Q: What does DFT (LDA) give for orthorhombic Mo-Co-Ni compound MoCo2Ni [Fmmm]?
A: The V/N is 11.0 Å³/atom.

Q: What does r²SCAN+rVV10 give for cobalt incorporated on the iridium sublattice (Co_{Ir}) (4-fold site) in tetragonal hafnium iridium boride (Hf3Ir5B2) [P4/mbm] (1 in 20)?
A: The substitution energy is 0.23 eV.

Task: estimate the DFT (r2SCAN) result for the (010) surface of AgGa4Al3 [C2/m] (4.3 Å film).
Answer: WF 4.49 eV

Q: What does HSE06+D3(BJ) give for a neutral Zr vacancy in ZrPt2Se4Te2 [P3m1] (36-atom cell)?
A: The near-Fermi-level density of states (DOS, window half-width ≈ 0.4 eV) is 0.137 states/eV per atom.

Q: What does DFT-PBEsol give for a (001) slab of tetragonal gadolinium scandium germanide (GdScGe) [I4/mmm] (15.5 Å film)?
A: The WF is 2.71 eV.

Task: estimate the DFT-PBEsol result for a (010)-oriented monoclinic Sr-Mg-Al compound Sr3Mg2Al4 surface [C2/m] (4.8 Å film).
Answer: calculated energy band gap 0.00 eV

Task: estimate the r²SCAN+rVV10 result for Cd substituting for In (site 2 of 5) in In5GaP3As3 [Pm] (1 in 10) (remark: doubtful).
Answer: net spin magnetic moment per cell 0.394 Bohr magnetons and largest single-site spin moment (m_max) 0.066 Bohr magnetons

Q: What does DFT (r2SCAN) give for a (10-10)-oriented hexagonal Sc-Ir-Sn compound ScIrSn surface [P-62m] (13.0 Å film)?
A: The near-Fermi-level density of states (DOS, window half-width ≈ 0.2 eV) is 0.583 states/eV per atom.

Task: estimate the DFT-PBEsol result for a (11-20)-oriented hexagonal perovskite CoRbCl3 surface (10.4 Å film).
Answer: magnetization M 0.60 μB/atom

Task: estimate the DFT-PBEsol result for molybdenum incorporated on the magnesium sublattice (Mo_{Mg}) in wurtzite MgTe (1 in 24).
Answer: net spin magnetic moment per cell 4 Bohr magnetons and largest single-site spin moment (m_max) 2.760 Bohr magnetons

Task: estimate the hybrid DFT (HSE06) result for magnesium incorporated on the indium sublattice (Mg_{In}) in monoclinic cesium rubidium indium iodide (Cs2RbInI4) [P2/m] (1 in 4).
Answer: calculated widest gap in the density of states around EF 2.097 eV, calculated energy gap between occupied and unoccupied states 1.191 eV, net spin magnetic moment per cell 1 Bohr magnetons and largest single-site spin moment (m_max) 0.586 Bohr magnetons

Q: What does DFT (r2SCAN) give for a neutral magnesium vacancy (V_{Mg}) in tetragonal Mg-La-Pd-Zn compound MgLaPd2Zn [I-4m2] (25-atom cell)?
A: The average outward movement of the atoms coordinating the defect site is -0.060 angstrom and the maximum host-atom displacement Δr_max is 0.101 angstrom.

Task: estimate the DFT (LDA) result for neutral interstitial strontium (Sr_{i}) in trigonal strontium ruthenium iridium oxide (SrRuIrO6) [P312] (27-atom cell) (remark: doubtful: the moment doesn't fit the electron count, so bands are partly filled on this k-mesh).
Answer: net spin magnetic moment per cell 4.742 Bohr magnetons and largest single-site spin moment (m_max) 0.946 Bohr magnetons

Task: estimate the DFT (r2SCAN) result for a neutral ruthenium-on-hafnium antisite defect (Ru_{Hf}) (site 2 of 3) in orthorhombic Hf-Zr-Ru compound Hf5ZrRu6 [Cmmm] (36-atom cell).
Answer: near-Fermi-level density of states (DOS, window half-width ≈ 0.4 eV) 0.387 states/eV per atom

Q: What does RS-DDH give for neutral interstitial fluorine (F_{i}) in elpasolite CrNaK2F6 (30-atom cell) (remark: doubtful)?
A: The calculated widest gap in the density of states around EF is 6.111 eV.

Q: What does hybrid DFT (HSE06) give for S substituting for O (site 1 of 5) in monoclinic InVO4 [C2/m] (1 in 32)?
A: The calculated widest gap in the density of states around EF is 4.454 eV and the calculated energy gap between occupied and unoccupied states is 4.454 eV.

Q: What does hybrid DFT (HSE06) give for orthorhombic ordered Ni4Zn1.5Hg1.5Ge [Amm2]?
A: The near-Fermi-level density of states (DOS, window half-width ≈ 0.4 eV) is 0.354 states/eV per atom.

Q: What does hybrid DFT (HSE06) give for a neutral silicon-on-gold antisite defect (Si_{Au}) (8-fold site) in monoclinic barium gold silicide (BaAu3Si) [C2/m] (30-atom cell)?
A: The near-Fermi-level density of states (DOS, window half-width ≈ 0.4 eV) is 0.325 states/eV per atom.

Q: What does HSE03 give for trigonal Zr-Pt-Pd-Zn compound Zr3Pt2PdZn3 [P31m]?
A: The near-Fermi-level density of states (DOS, window half-width ≈ 0.4 eV) is 0.541 states/eV per atom.

Task: estimate the r²SCAN+SOC result for bismuth incorporated on the selenium sublattice (Bi_{Se}) (next to 2 Ti and 1 Zr) in monoclinic ordered Zr0.5Ti0.5Se2 [P2/m] (1 in 16).
Answer: near-Fermi-level density of states (DOS, window half-width ≈ 0.4 eV) 0.338 states/eV per atom

Q: What does PBEsol+SOC give for a (100) slab of tetragonal neptunium palladium germanide (NpPd2Ge2) [I4/mmm] (4.1 Å film)?
A: The magnetization M is 0.76 μB/atom.

Task: estimate the DFT-PBEsol result for a neutral antimony-on-hafnium antisite defect (Sb_{Hf}) in hexagonal ZrHfCSb [P6_3mc] (32-atom cell, from the pure elements).
Answer: formation energy E_f 4.83 eV

Q: What does hybrid DFT (HSE06) give for a neutral silver vacancy (V_{Ag}) in tetragonal Ba-Mg-Ag compound BaMgAg [P4/nmm] (24-atom cell, from the pure elements) (remark: doubtful: it includes the strain energy of another functional's geometry)?
A: The formation energy E_f is 0.87 eV.

Q: What does hybrid DFT (HSE06) give for a (100)-oriented orthorhombic Ag-Cu compound AgCu6 surface [Immm] (6.6 Å film)?
A: The WF is 4.16 eV.